Calculated properties

According to r2SCAN meta-GGA, the CaTm2Te4(111) surface in P2/m has a surface energy of 0.36 J/m2.

At the r2SCAN meta-GGA level, the Nb36OsSi23(001) surface in Pmm2 shows a surface energy of 2.46 J/m2.

According to r2SCAN meta-GGA, the Pd2Sb(130) surface in Cmc21 has a surface energy of 0.93 J/m2.

According to r2SCAN meta-GGA, the (201) surface of TaNb2Si2 in P4/mbm has a surface energy of 2.18 J/m2.